Simulation summary

crystal, space group, case, method, VBM depth below vacuum [eV]
Ge2N2O, Cmc21, "(010) surface, 8.8 Å film", PBE, 6.59